DFT results

AlMn [I4$_{1}$/amd, #141] was studied in PBEsol, where its average volume per atom equals 13.1 Å³/atom.
Within HSE06, the Zn$_{Au}^{×}$ defect in ZnAuZr$_{2}$ [P4/mmm, #123] (32-atom cell, μ$_{i}$ = μ$_{i}$(pure element)) (remark: doubtful: it includes the strain energy of another functional's geometry) is found to have an E$_{f}$ of 0.37 eV.
The (110) surface of SrMg4 [I4/m] (5.1 Å film) was studied in MACE-MPA-0 (machine-learned potential), where its surface energy σ equals 0.60 J/m2.
Pd$_{9}$Co$_{19}$Fe$_{2}$ [P31m, #157] (dopants close together) was studied in r2SCAN+rVV10, where its electronic density of states near the Fermi level (within about 0.4 eV) equals 0.807 states/eV per atom, its spin polarization near E$_{F}$ equals -66.86 %, its M$_{tot}$ per cell equals 44.04 μB, its maximum local spin moment equals 3.185 μB and its defect–defect interaction energy (negative if attractive) equals 0.068 eV.